Simulation summary

formula, space group, system, method, remark, electron affinity at the semilocal level [eV], semilocal ionization energy [eV]
cubic F5Nb2, Im-3m, (100) face, r²SCAN+rVV10, about 1.1 eV more on a face of like energy, 4.06, 4.37
orthorhombic AlN2Sc, Pmc21, (110) face, r²SCAN, -, 1.13, 4.55
perovskite gadolinium scandium oxide, -, (100) face, r²SCAN, edges about 0.3 eV deeper on a face of like energy, 1.78, 6.40
orthorhombic bismuth tungsten oxide, Aea2, (110) face, r²SCAN, a learned potential puts a cut that couldn't be used 0.12 J/m² lower, 3.47, 6.21
monoclinic AsSe3Tl, P21, (001) face, r²SCAN+rVV10, -, 4.32, 5.49
double perovskite tricalcium tellurate, -, (10-2) face, r²SCAN+rVV10, about 1.8 eV more on a face of like energy, 0.58, 4.96
tetragonal BaCdFSb, P4/nmm, (102) face, r²SCAN+rVV10, -, 3.07, 3.63
orthorhombic strontium yttrate, Pnma, (001) face, r²SCAN+rVV10, -, 1.44, 5.69